Computed values

compound & space group & system & theory & remark & result \\
\hline
α-quartz SiO2(10-10) with 7.6 vicinal silanols per nm², after adsorbing 6.1 HF per nm² & - & removal of one surface atom as SiF4(g), surface area of 1.31 nm² per cell & RPBE//r2SCAN+rVV10 & not checked against measurements; an upper bound & energy cost of removal at the easiest site found, with any ligands abstracted from the surface 1.37 eV \\
aqueous cleavage of the Si-C bond of SiF3-CH=CH2 (a cluster model of a low-k film, as made or after a plasma) by water & - & +3 explicit H2O, pure H2O, associative & PBE0-D3(BJ)/SMD//B3LYP-D4 & this method missed its lab check & free energy of the product complex with respect to the isolated reactants at 25 °C -66.2 kJ mol⁻¹ \\
H_i defect in amorphous In-Si oxide, cation ratio In:Si = 14:1 & - & 2-In environment, 6-site mean & DFT-HSE06 & a learned potential made the glass; probably too shallow; leaves out levels buried in the valence band & position of the filled H Kohn–Sham state relative to the CBM at charge -1 -1.63 eV \\
transition structure for formation of GeH3Cl and AlH2Cl via gas-phase ligand exchange of GeH2Cl2 with AlH3 & - & on the singlet surface & ωB97X-D3(BJ) & - & imaginary frequency ν‡ (absolute value) 238 cm^-1; Ge–Al distance for the extra bond between the two reactants 2.97 angstrom; Mayer bond order (MBO) of the additional Ge–Al bond linking the reactants 0.19; Σq_Hirshfeld (atoms of reactant 1) 0.04 e \\
diamond-cubic germanium & - & N_Ge-In_Ge complex, at the measured lattice, charge 0, atom: Ge with 1 N at 2.06 Å and 3 Ge at 2.48 to 2.52 Å, 2.1 Å from the defect & DFT-r2SCAN & - & ground-state Bader charge of Ge 0.40 e; Δq_Bader(Ge) relative to the pristine bulk 0.40 e \\
[Rh(H2O)6]³⁺ + C2H3N3 ⇌ [Rh(C2H3N3)(H2O)5]³⁺ + H2O in water & - & ligand, in any protonation state: 1,2,4-triazole & ωB97M-V/SMD//B3LYP-D4 with 12 explicit outer waters & this method missed its lab check; the method's mean absolute error on like measurements is 2.5 log units & base-10 logarithm of the binding constant K at 25 °C 10.0; standard reaction free energy ΔG° at 25 °C -56.9 kJ mol⁻¹ \\
the reaction chd* → cyclo[CH2CHCHCHCHCH]* + H* on Rh(111) precovered with 11.9 H per nm² & - & 1.01 nm² cell, chd: 1,3-cyclohexadiene & RPBE//rev-vdW-DF2 & - & activation energy (Ea) relative to the adsorbed reactant state 0.61 eV \\
alpha-aluminium oxide & R-3c & Rh_i, charge +1, spin 1, about S6 symmetry, nucleus: Rh with 6 O at 2.15 Å and 2 Al at 2.24 Å, part of the defect and with the most spin & PBEsol on HSE06 geometries & transition-metal guests' couplings missed their lab check; the orbital term is left out, and may be large & isotropic ¹⁰³Rh hyperfine coupling a 42.6 MHz; anisotropic ¹⁰³Rh hyperfine constant b (A∥ = a + 2b) 2.80 MHz \\
CH3 adsorbed on the mixed cobalt/silicon-terminated (100) face of CoSi already covered with 8.5 chlorine atoms per square nanometer & - & in-plane cell area 1.17 nm² & rev-vdW-DF2 & the surface itself rearranges & shortest adsorbate-to-substrate C–Si bond distance 1.90 angstrom; maximum C-H bond length within the adsorbate 1.10 angstrom \\
amorphous In-Ga oxide (In:Ga = 2:1) & - & O atom (bonded to 3 In and 1 Ga at 1.90 to 2.26 Å), defect-free, quenched sample 4 & r2SCAN with semicore states & such values missed their lab check; a learned potential made the glass & nuclear quadrupole coupling constant C_Q of ¹⁷O -3.18 MHz \\
(111)-oriented bixbyite In2O3 with 5.1 oxygen atoms per nm² of its clean surface exchanged for fluorine at 2 F per O & - & surface area of 1.78 nm² per cell & r2SCAN+rVV10 & a rebuilt layer, which a real surface needn't reach & number of cleaved back bonds in the supercell 3 \\
diamond (Fd-3m structure) in which aluminum substitutes for 0.781% of the carbon atoms (1.4×10²¹ impurities per cubic centimeter) & - & neutral dopants arranged periodically, fixed undoped r2SCAN cell, without spin-orbit interaction & HSE06 on r2SCAN geometries & not checked against measurements; unreliable, as the coarse k-mesh may polarize the carriers falsely; its carriers are neither clearly free nor bound & exchange splitting of the conduction band minimum (minority minus majority spin) 0.009 eV \\